{"formula": "monoclinic In3Ga3Al2N8", "sg": "Cm, No. 8", "case": "+3% biaxial strain in (100), no Poisson relaxation", "xc": "GGA-PBE", "electron effective mass m* [m_e]": 0.09}
{"formula": "orthorhombic Pb2TiSnO6", "sg": "Pmm2, No. 25", "xc": "vdW-DF-cx", "electron effective mass m* [m_e]": 0.58}
{"formula": "trigonal SnGe7Si4", "sg": "P3m1, No. 156", "case": "biaxially strained by +2% in the (0001) plane", "xc": "PET-MAD-S 1.6 (machine-learned potential)", "V/N [Å3/atom]": 23.6}
{"formula": "tetragonal Ta3W3N4", "sg": "P4mm, No. 99", "case": "+2.25% [001] uniaxial strain", "xc": "r²SCAN", "D(E) averaged from about 0.2 eV below to about 0.2 eV above E_F [states/eV per atom]": 0.246, "longitudinal stress in uniaxial tension (+) or compression (−) [GPa]": 8.745}
{"formula": "rhombohedral Pb5SSe4", "sg": "R3m, No. 160", "xc": "PET-OMat-S (machine-learned potential)", "remark": "doubtful: it relaxed to a cell whose proportions differ from the given one's by over 8%", "V/N [Å3/atom]": 38.7}
{"formula": "alpha-trisilicon tetranitride", "xc": "PET-OMAD-S (machine-learned potential)", "c44 [GPa]": 113.5}
{"formula": "orthorhombic Ni2Pt", "sg": "Immm, No. 71", "xc": "GGA-PBE", "remark": "doubtful: it includes the strain energy of another functional's geometry", "heat of formation [eV/atom]": -0.05}
{"formula": "tetragonal Sr2TiMnO6", "sg": "P4/mmm, No. 123", "xc": "GGA-PBEsol", "remark": "not the ground state; doubtful", "D(E) averaged from about 0.2 eV below to about 0.2 eV above E_F [states/eV per atom]": 0.097, "spin polarization ratio near the Fermi energy [%]": 69.00}